{"formula": "Sb₂B₄O₈(C₂O₄)", "sg": "P2₁/c, #14", "xc": "r2SCAN+rVV10", "formation energy per atom [eV per atom]": -1.9}
{"formula": "CuNbO₄", "sg": "Imma, #74", "xc": "r²SCAN", "formation energy per atom [eV per atom]": -1.8}
{"formula": "CaZn₃S₄", "sg": "Cmc2₁, #36", "xc": "r²SCAN", "formation energy per atom [eV per atom]": -1.3}
{"formula": "BiMoO₃", "sg": "P1̄, #2", "xc": "r2SCAN+rVV10", "formation energy per atom [eV per atom]": -1.7}
{"formula": "Bi₂NiS₅", "sg": "P1, #1", "xc": "r2SCAN+rVV10", "formation energy per atom [eV per atom]": -0.4}
{"formula": "BaLaSn₂N₃", "sg": "P1, #1", "xc": "r²SCAN", "formation energy per atom [eV per atom]": -0.7}
{"formula": "Ni₂SiTe₄", "sg": "I4/mmm, #139", "xc": "r2SCAN+rVV10", "formation energy per atom [eV per atom]": 0.0}
{"formula": "Hf₅B₂", "sg": "Cmc2₁, #36", "xc": "r²SCAN", "formation energy per atom [eV per atom]": -0.5}
{"formula": "V2MoO6", "sg": "P21/c", "xc": "r2SCAN+U", "formation energy per atom [eV per atom]": -2.3}
{"formula": "KYO2", "sg": "R-3m", "xc": "r2SCAN+rVV10", "formation energy per atom [eV per atom]": -3.1}
{"formula": "mercuric fluoride", "sg": "P4₂/mnm, #136", "experimental value": "HgF2 (fluorite (C1), Fm-3m): formation enthalpy = -422.6 kJ/mol (298.15 K)", "xc": "r²SCAN", "formation energy per atom [eV per atom]": -1.6}
{"formula": "GeIrO₃", "sg": "Pm, #6", "xc": "r²SCAN", "formation energy per atom [eV per atom]": -1.3}
{"formula": "Gd₂IrO₅", "sg": "P2₁/c, #14", "xc": "r²SCAN", "formation energy per atom [eV per atom]": -2.6}
{"formula": "lithium borocarbide", "sg": "P6̄m2, #187", "xc": "r²SCAN", "formation energy per atom [eV per atom]": -0.4}
{"formula": "Mn₃CAs", "sg": "P4̄m2, #115", "xc": "r²SCAN", "formation energy per atom [eV per atom]": -0.1}
{"formula": "MgInSiN3", "sg": "P21", "xc": "r²SCAN", "formation energy per atom [eV per atom]": -0.9}
{"formula": "Cs13Fe17O32", "sg": "I-4", "xc": "r2SCAN+U", "formation energy per atom [eV per atom]": -1.7}
{"formula": "Ni₂MoO₅", "sg": "P1̄, #2", "xc": "r2SCAN+U", "formation energy per atom [eV per atom]": -1.6}
{"formula": "ordered AlSb₀.₈P₀.₂", "sg": "P4̄m2, #115", "xc": "r2SCAN+rVV10", "formation energy per atom [eV per atom]": -0.3}
{"formula": "Ta₂MoN₅", "sg": "P2₁/c, #14", "xc": "r²SCAN", "formation energy per atom [eV per atom]": -0.9}
{"formula": "layered LiTiO₂", "xc": "r²SCAN", "formation energy per atom [eV per atom]": -2.8}
{"formula": "Cs4Zn3CrO8", "sg": "P-4", "xc": "r²SCAN", "formation energy per atom [eV per atom]": -1.7}
{"formula": "CrB-type NbB", "sg": "Cmcm", "xc": "r²SCAN", "formation energy per atom [eV per atom]": -0.9}
{"formula": "NaMoO2", "sg": "R-3m", "xc": "r2SCAN+U", "formation energy per atom [eV per atom]": -2.0}